First-principles data

## fluorinated (001) surface of monoclinic HfO2 with a bridging F coverage of 7.6 nm⁻², Hf atom (bonded to 4 N, and to O and F of the surface) of intact adsorbed Hf(NMe2)4, θ = 0.95 nm⁻²
r²SCAN ΔSCF on r²SCAN+rVV10 geometries results
remark: its lab check passed, but had no case like this; one of several forms of this termination; the surface is metastable, as it has a lower form; its calibration, in a metal, may not carry over; less sure for a transition metal in a compound
Hf 4f7/2 BE (vs. E_vac of the adsorbate-free surface, one-point calibration to experiment): 21.58 eV